Calculated properties

Within optB88-vdW//r²SCAN+rVV10, the reaction SiPh(OMe)3 → C9H13O3Si* + H* (by C-H scission; SiPh(OMe)3 = trimethoxy(phenyl)silane) on clean W(110) surface (in-plane cell area 1.13 nm²) (remark: not checked against measurements) is found to have an E(adsorbed products) − E(separated reactants) of -3.85 eV.
Within rev-vdW-DF2, SiHCH3* → CH3* + SiH* on Si-terminated RhSi(011) (MnP type, lattice parameters b < a < c) (remark: not checked against measurements) is found to have a surface reaction energy ΔE, each adsorbate in its own cell of 0.04 eV.